NO adsorbed on Rh(111) precovered with 6.0 Cl per nm², 1.01 nm² cell
functional: rev-vdW-DF2
nearest surface Rh distance from adsorbate N: 1.99 Å
nitrogen–oxygen bond length in the adsorbate: 1.20 Å

wurtzite GaN (No. 186), B_Ga-Sn_Ga, charge +1, C1 symmetry, local vibrational mode: the 3rd highest of 7
functional: DFT (r2SCAN)
remark: may lie within the host's longitudinal optical band
isotopic shift Δν in the harmonic approximation (¹⁰B relative to ¹¹B at the B atom of the defect): 11.4 cm-1

amorphous mixed oxide of indium, gallium and zinc in the atomic proportions 3:2:1, In atom (bonded to 4 O at 2.04 to 2.13 Å), defect-free, quenched sample 5
functional: LAK on r2SCAN geometries
remark: such values missed their lab check, which had only other elements; a learned potential made the glass
C_Q (e²qQ/h) of ¹¹⁵In: 259 MHz

4H-SiC, Mg_Si-Ti_Si, 4H polytype, charge 0, C1 symmetry, local vibrational mode: the 2nd highest of 4, mostly of atoms other than the defect's Mg, in a phonon gap
functional: HSE06 at r2SCAN's lattice
remark: its lab check passed, but had no case like this; the ground state's spin is unsure
harmonic frequency ω: 675 cm-1

hydroxylated α-cristobalite SiO2(101) (single silanols, 4.9 OH/nm²), band of the Si-O stretch of O bonded to Mo and Si (mixed with the rock of CH3 bonded to N; one mode per cell) at the reacting site after the step O-H* + Mo(NtBu)2(NMe2)2 → O-Mo(NtBu)2(NMe2)* + HNMe2, 1.6 nm² cell
functional: r2SCAN+rVV10
remark: such values missed their lab check in r2SCAN+rVV10; the product may have lower forms
harmonic frequency ω: 1060 cm-1

interstitial Sn in amorphous Ti38B25N37, relaxed from the largest voids, mean over sites
functional: RPBE on r2SCAN geometries
remark: the same calculation in r2SCAN missed its lab check; a learned potential made the glass; other atoms move most in some hops; a lower path may be missing; single hops understate the barrier to diffusion
lowest barrier for a single hop: 2.03 eV
saddle-point energy of the lowest-barrier hop relative to bulk Sn: 4.01 eV

antiparallel bilayer of GaSe-type AlS on PtS2 midway between AbC AccA and AbC BaaB stacking, sites lettered from the bottom, anions in capitals, strained to a common lattice
functional: r2SCAN+rVV10
remark: not checked against measurements
energy relative to AbC AccA stacking: 15.95 meV per unit cell
vertical distance between the nearest atomic planes of adjacent layers: 3.231 Å
Δφ (electrostatic potential in vacuum, above minus below): 154.6 mV

crystalline LaCl3 (P63/m), etch reaction LaCl3(s) + C2H6(g) → LaCl2(C2H5)(g) + HCl(g)
functional: rev-vdW-DF2//r2SCAN+rVV10
remark: only r2SCAN+rVV10 has a lab check's verdict
overall reaction energy, normalised to the number of atoms removed: 5.71 eV

Zr at the Mo(110)/bcc Ta(110) coincidence interface, substituting on the most open Mo site, one solute atom per 0.63 nm², matched at 9:8 surface cells, rotated by 19.5°, Ta strained by 1.1% and 1.1%
functional: DFT (r2SCAN)
remark: not checked against measurements; an idealized interface, with no sites tried inside the Ta; an atom of the conductor has entered the other material
E_seg vs. substitutional solute in bulk Mo (E_seg < 0: segregation favored): 0.80 eV

*Hf(NH3)I → *Hf(NH3) + *I on the Hf/N-terminated HfN(100) facet
functional: r2SCAN+rVV10//rev-vdW-DF2
remark: the same calculation in rev-vdW-DF2 missed its lab check; the top lies below the separated reactants or products
barrier height from the adsorbed reactant to the transition state: 0.31 eV

amorphous In-Zn oxide (In:Zn = 1:2), Zn atom (bonded to 4 O; 2.45 Å from the defect) at interstitial H (charge -1; as a hydroxyl; nearest metals Zn at 2.5 Å, Zn at 2.6 Å, Zn at 2.6 Å, In at 2.7 Å and In at 2.7 Å)
functional: DFT (r2SCAN)
remark: such values missed their lab check; a learned potential made the glass; it may ionize in a larger cell; metals trap two of the electrons, and in HSE06 such forms are almost never as stable as charge +1; includes a lasting rearrangement of the glass
QCC C_Q for Zn-67: 19.8 MHz
electric field gradient asymmetry parameter: 0.62

bixbyite In2O3 (No. 206), Al_In-N_O, charge +2, spin 1/2, on the In site with 6 O at a mean 2.19 Å, about C1 symmetry, nucleus: Al with 4 O at 1.85 to 1.96 Å and 1 N at 1.91 Å, part of the defect, 1.91 Å from the atom with the most spin
functional: PBEsol on HSE06 geometries
remark: the isotropic part lacks core polarization
²⁷Al Fermi contact coupling A_iso: -16.4 MHz
b(²⁷Al) = (A∥ − A_iso)/2: 1.48 MHz

Co substituting for Ti at the (131) twin boundary in C54 TiSi2, substituting for Ti 1.0 Å from the boundary plane, one solute atom per 0.73 nm², with a the shortest axis and c the longest
functional: DFT (r2SCAN)
remark: not checked against measurements
solute binding energy relative to a substitutional site in bulk TiSi2, negative if bound: -0.76 eV

MoOCl4 adsorbed on Mo(110) precovered with 10.7 CO per nm², 1.12 nm² cell
functional: rev-vdW-DF2
remark: a pose with a barely broken bond is lower; an adsorbed state may be short-lived; it may split as it lands
Bader net charge Q_ads: 0.03 e
work function change upon adsorption, ΔΦ: 0.13 eV
highest-frequency harmonic mode of the adsorbate: 1017 cm-1

monoclinic HfO2 (P21/c), C on O's site next to La on Hf's site, on the O site with 4 Hf neighbours at a mean 2.20 Å, net spin 1 μB at charge 0 and 0 μB at charge -1
functional: HISS
remark: the host also self-traps holes; such barriers missed their lab check, and real ones can be far lower
classical hole capture barrier at charge -1 from the configuration coordinate diagram: 1.57 eV
Marcus barrier for hole capture in charge state -1: 1.47 eV

Al1 Ni1 (No. 221), vacancy-mediated zirconium diffusion, starting from Zr on Ni's site and a vacancy of Ni, whose lowest pair has Zr moved to Al's site
functional: DFT (r2SCAN)
Bader charge on Zr in the most stable configuration: 1.42 e
magnetic moment of Zr in the lowest-energy state: 0 μ_B
relaxation volume Ω_rel of the lowest-energy state: 13.2 Å^3
closest Zr-Ni contact in the lowest-energy structure: 2.53 Å
closest Zr-Al contact in the lowest-energy structure: 2.74 Å

reaction Ru(cymene)(chd)* → Ru(cyclo[C(C(CH3)2)CHCHC(CH3)CHCH])(chd)* + H* on Ru(10-11), chd: 1,3-cyclohexadiene, cymene: p-cymene
functional: harmonic transition-state theory on r2SCAN+rVV10//rev-vdW-DF2
remark: the same calculation in rev-vdW-DF2 missed its lab check on barriers; an adsorbate's ring lies on the surface, and has nearly left its metal
log10(k_rev/s⁻¹) at 300 °C, per site at unit coverages: -23.3

RuAl(110)/Pca2_1-Hf0.5Zr0.5O2(001)/RuAl(110) heterostructure under short-circuit boundary conditions, 8 cation planes thick, ordered alloy, CsCl-type RuAl strained to fit the film, abrupt single-domain model, polarization counted from cubic fluorite, with 1/2 O removed and 1/2 N added for each outermost cation at its top interface, polarized away from the top interface, at the interface that the polarization points away from
functional: r2SCAN+rVV10
remark: not checked against measurements
interface distance d from the film's terminal cations to the electrode's first atomic layer: 2.74 Å
intralayer buckling of the electrode's 1st layer: 0.32 Å
areal charge density σ of the nearer electrode half from Bader analysis: 5.11 e/nm²
average net Bader charge of the outermost N in the film: -1.61 e
average net Bader charge of the outermost O in the film: -1.44 e
maximum height of the film's N atoms above its outermost cation plane: 1.66 Å

thermal ALD of Ti5Si3 on Si/Ti-terminated Ti5Si3(0001) from TiI4, then SiHCl3, then H2, doses: 10 Pa for 2 s then 100 Pa for 10 s then 100 Pa for 10 s, with 5 s purges
functional: a mean-field microkinetic model on r2SCAN+rVV10//rev-vdW-DF2 (worse than guessing on published processes)
remark: this model missed its lab check; some by-products' volatility is assumed; etching; that may be false, as this functional puts deposition too far uphill; the amount may depend on the film's assumed reach
net Si growth per cycle at 400 °C: -3.4 atoms/nm²
net Ti growth per cycle at 400 °C: -5.6 atoms/nm²

the aqueous cleavage of the Si-O bond of SiH2(GeH3)-OH (a cluster model of SiGe) by HF2⁻, 3 further explicit waters, etchant at 1 mol/L, associative path
functional: r2SCAN-D4/SMD//B3LYP-D4
remark: this method missed its lab check; no saddle was found, so a constrained structure stands in for it
ΔG of TS1 for Si-F bond formation at 25 °C with respect to the separate reactants: 47.3 kJ/mol
TS3 free energy vs. free reactants (Si-O bond rupture, 25 °C): 32.1 kJ/mol

Si (No. 227), Co on Si's site at the perfect 60° dislocation, Burgers vector 1/2⟨110⟩, line along ⟨110⟩, glide plane (111), core structure: glide set, with a 5/7 ring and its core atoms paired along the line, one defect per 15.4 Å of line
functional: HSE06 on r2SCAN geometries
remark: not checked against measurements
ground-state charge of the core-segregated defect with EF at the middle of the band gap: 0.00 e
lowest-formation-energy charge state in the bulk crystal, EF at midgap: -1 e
charge transition level ε(+1/0) in the bulk, relative to the VBM: 0.19 eV
charge transition level ε(0/-1) in the bulk, relative to the VBM: 0.50 eV
charge transition level ε(-1/-2) in the bulk, relative to the VBM: 0.93 eV

reaction Ni(CH2CHCH2)(Cp)* → Ni(cyclo[CCHCHCHCH])(CH2CHCH2)* + H* on Ni(111)
functional: harmonic transition-state theory on optB88-vdW//rev-vdW-DF2
remark: the same calculation in rev-vdW-DF2 missed its lab check on barriers; an adsorbate's ring lies on the surface, and has nearly left its metal
log10(k_rev/s⁻¹) at 300 °C, per site at unit coverages: -5.6

OH-terminated m-ZrO2(-111) (4.5 bridging OH nm⁻²), surface Zr atom (bonded to 6 O, and to O of the adsorbate; 1.2 Å below the adsorbate-free surface's top heavy atom) beside the adsorbed product of the step (O)2Zr(NEtMe)2* + H2O → (O)2Zr(NEtMe)(OH)* + HNEtMe (earlier: Zr(NEtMe)4 binds at O-H and loses NEtMe as HNEtMe, then the grafted group loses NEtMe as HNEtMe to another O-H), coverage 0.75 per nm²
functional: r2SCAN+rVV10
remark: the product may have lower forms
minimum Zr–O bond length: 2.08 Å
longest Zr–O bond length: 2.29 Å
Zr–O bond length to the adsorbate: 2.21 Å

substitutional F on the O site in amorphous In-Zn-O (In:Zn = 5:1), mean over sites
functional: DD-PBE0
remark: a learned potential made the glass; not checked against measurements; a lower hop is often missed; one hop doesn't show how mobile it is; the sites that gave a value needn't be typical
minimum migration barrier for a single F hop in the +1 charge state: 1.55 eV

Cu (Fm-3m), cleavage through a sheet of Al on Cu sites in the (111) plane, 18.09 Al per nm² or 1 per primitive cell of the plane, neutral cell, cut between atomic planes 2.06 Å apart, with Al on the relaxed surface after cleaving
functional: DFT (r2SCAN)
work function φ (of the face with Al): 4.00 eV

breaking of the germanium-germanium bond in Ge(GeH3)2(OH)-GeH3 (a molecular model of germanium) by the NH2O⁻ ion in water, 3 further explicit waters, etchant at 1 mol/L, associative path
functional: LC-ωPBE-D3(BJ)/SMD//B3LYP-D4
remark: this method missed its lab check; the change with temperature is unreliable; ωB97M-V's barriers for Ge and SiGe are far above those from measured etch rates
log10 of the Eyring rate constant per bond (s⁻¹) at 80 °C and 1 M etchant: -1.9

reaction Ni(CH2CHCH2)(Cp)* → Ni(CH2CCH2)(Cp)* + H* on Si-terminated NiSi2(111) precovered with 5.2 I per nm², 1.15 nm² cell
functional: optB88-vdW//rev-vdW-DF2
remark: the same calculation in rev-vdW-DF2 missed its lab check on clean surfaces' barriers; it binds differently on the clean surface; the clean surface's value is doubtful
coverage-induced shift of the transition-state energy from its clean-surface value, both relative to the gas phase: 0.74 eV

wurtzite BeO (P63mc), B on Be's site next to F on O's site, charge +1, Cs symmetry
functional: DFT (r2SCAN)
interatomic distance d_B–O from the defect B, averaged over 3 adjacent O atoms: 1.505 Å
interatomic distance d_F–Be from the defect F, averaged over 3 adjacent Be atoms: 1.666 Å
net integrated spin magnetization: 1 μ_B

thermal atomic layer deposition of MoSi2 on the Si-terminated (10-11) surface of hexagonal MoSi2 using sequential MoF6, Si2Cl6 and H2 pulses, doses: 10 Pa for 2 s then 100 Pa for 10 s then 100 Pa for 10 s, with 5 s purges
functional: a mean-field microkinetic model on optB88-vdW//rev-vdW-DF2 (worse than guessing on published processes)
remark: this model missed its lab check; saturation is unsure, as dense layers rebuild the surface; no growth of MoSi2; that may be false, as this functional puts deposition too far uphill
net Mo growth per cycle at 100 °C: 0.00 atoms/nm²
net Si growth per cycle at 100 °C: 0.00 atoms/nm²
net Mo growth per cycle at 300 °C: 0.00 atoms/nm²
net Si growth per cycle at 300 °C: 0.00 atoms/nm²

gas-phase SbH2⁺ production via e⁻ + SbH2(NiPr2) → SbH2⁺ + NiPr2 + 2e⁻
functional: B2GP-PLYP-D3(BJ)//ωB97X-D3(BJ)
remark: not checked against measurements
thermodynamic threshold energy at 0 K: 10.61 eV

gas-phase dissociation ScCl3(PMe3) → ScCl3 + PMe3
functional: B2GP-PLYP-D3(BJ)//ωB97X-D3(BJ)
remark: not checked against measurements
0 K bond dissociation energy: 1.73 eV

second transition state in the aqueous oxidation of the Si-H bond of Si(SiH3)F2-H (a cluster model of silicon) by H2O2 with HF, 3 further explicit waters, etchant at 1 mol/L, its parts already together, multistep oxidation; at this point: H-O forms, Si-H breaks, O-O breaks and H transfer
functional: B3LYP-D4/C-PCM
r(Si–H_leaving): 1.558 Å
unsigned wavenumber of the imaginary mode: 511 cm-1